Computed values

RuPbO3 [Pnma], under 4 GPa by DFT-PBEsol (remark: doubtful: the cell's symmetry or starting geometry may have kept it from a lower structure) => net magnetization 0.15 Bohr magnetons per atom
LaIr2GeSi [I4mm] by DFT-r2SCAN => enthalpy of formation -1.00 eV/atom
Co6RhPt3 [P3m1] by MACE-MPA-0 (machine-learned potential) => enthalpy of formation 0.01 eV/atom
GeSiCSn [I212121], uniaxial strain ε = +2% along [010] by DFT-PBEsol => V/N 17.9 Å³/atom
Pt2CoMgB [P4/mmm], fixed MgCoNi2B cell by MGGAC => net magnetization 0.18 Bohr magnetons per atom
C6H12AgN2O8 [P-1], biaxial ε∥ = -1.2%, (001) plane by r2SCAN+D3(BJ)-ATM => density of electronic states g(E) within roughly 0.4 eV on either side of the Fermi level 0.097 states/eV per atom
Sr3MnN3 [P63/m], -0.5% biaxial strain in the (0001) plane by DFT-PBEsol => V/N 18.5 Å³/atom
Cd3Mg3S4Se2 [P3m1] by M08-HX => theoretical minimum vertical band gap 4.528 eV
Al5GaSbAs5 [Pmm2], shear strain of +3% between the [100] and [010] directions by DFT-HSE06 (remark: doubtful) => CBM effective mass 0.29 m₀
TaBaO3 [Pm-3m] by DFT-r2SCAN => density of electronic states g(E) within roughly 0.2 eV on either side of the Fermi level 0.236 states/eV per atom, GH 101.7 GPa, Hill-averaged Young's modulus 260.0 GPa, elastic stiffness c11 377.1 GPa, elastic stiffness c12 105.3 GPa, elastic stiffness c44 83.63 GPa
Hf3Sb4 [I4/mmm] by vdW-DF3-opt1 => density of electronic states g(E) within roughly 0.2 eV on either side of the Fermi level 0.522 states/eV per atom
Cd2Pb3S5 [I4/mmm], biaxial ε∥ = -1.5%, (100) plane by DFT-r2SCAN (remark: doubtful) => CBM effective mass 0.24 m₀
Ru2Sr3Se7 [I4/mmm] by GAM => enthalpy of formation -0.56 eV/atom
V2ZrTaW4Si4 [Amm2] by DFT-PBEsol => Debye temperature derived from elastic moduli 436.0 K
BAl4P4As [I-4] by DFT-PBEsol => V/N 18.8 Å³/atom
Ta3Rh5 [Cmmm], +2.4% biaxial strain in the (010) plane by DFT-PBEsol => density of electronic states g(E) within roughly 0.2 eV on either side of the Fermi level 0.895 states/eV per atom, strain energy per atom 18.62 meV atom⁻¹, average in-plane stress (tensile positive) 7.794 GPa
Re2MoB4 [Immm] by PET-OMat-S (machine-learned potential) (remark: without LO-TO splitting) => maximum zone-center phonon frequency (no LO-TO splitting) 773 cm^-1
RuTi4 [R-3m] by PBEsol+SOC => density of electronic states g(E) within roughly 0.2 eV on either side of the Fermi level 1.030 states/eV per atom
In3Ga4P5As2 [R3m], biaxial ε∥ = -3%, (0001) plane by DFT-r2SCAN => relative change in the (0001) interplanar spacing 1.490 %
AlSbSe [Cm] by r2SCAN+rVV10 => CBM effective mass 0.55 m₀
MnGeN2 [P63/mmc] by DFT (LDA) => net magnetization 0.58 Bohr magnetons per atom
W3VSe7Te [P3m1] by HSE06+D3(BJ) => max. atomic spin moment ms 1.113 Bohr magnetons
CrNbMo2W2C6 [Cm], biaxial ε∥ = -2.4%, (001) plane by HISS => V/N 9.6 Å³/atom
Sn5SiN8 [R-3m], fixed Sn5GeN8 cell by DFT-r2SCAN => theoretical minimum vertical band gap 0.653 eV
Zr4LiC2Bi [P-6m2] by MACE-MPA-0 (machine-learned potential) => lowest q = 0 optical phonon frequency ν_opt (minus sign if imaginary) 46.96 cm^-1
MnSO4 [Cmcm], biaxially strained by -3.6% in the (001) plane, cell otherwise fixed by DFT-r2SCAN => lowest q = 0 optical phonon frequency ν_opt (minus sign if imaginary) 16.20 cm^-1
Al2Ga2PAs3 [P3m1], uniaxial strain ε = +1% along [0001] by GFN1-xTB (tight binding) => V/N 22.8 Å³/atom
Ge2Hg2S3Te [Cm] by PET-MAD-S 1.6 (machine-learned potential) => lowest q = 0 optical phonon frequency ν_opt (minus sign if imaginary) 10.58 cm^-1
FePt3 [I4/mmm] by DFT-PBEsol => lattice parameter a 3.856 Å, c-axis lattice parameter 7.702 Å, ρ 18.59 g/cm³, ⟨dNN⟩ 2.725 Å, shortest Pt–neighbor distance in the first coordination shell 2.725 Å, longest Pt–neighbour distance in the first coordination sphere 2.727 Å [measured: FePt3 (isoferroplatinum, Pm-3m): density 18.42 g/cm³ (calculated from X-ray cell)]
SiGe [P-6m2], biaxial ε∥ = +1.5%, (10-10) plane by Tersoff (force field) => lowest q = 0 optical phonon frequency ν_opt (minus sign if imaginary) 84.79 cm^-1
Mo2Nb2S7Se [P3m1] by rVV10 (remark: doubtful: it includes the strain energy of another functional's geometry) => enthalpy of formation -0.99 eV/atom
Nb6Ta [I4/mmm], biaxial ε∥ = +1.6%, (001) plane by DFT-r2SCAN => relative change in the (001) interplanar spacing -1.819 %